{"formula": "Rb3Na(CO3)2", "sg": "No. 164", "xc": "r2SCAN", "average volume of rubidium atoms by Bader partitioning [Å3]": 25.6, "average volume of sodium atoms by Bader partitioning [Å3]": 9.0, "average volume of carbon atoms by Bader partitioning [Å3]": 3.4, "average volume of oxygen atoms by Bader partitioning [Å3]": 17.2}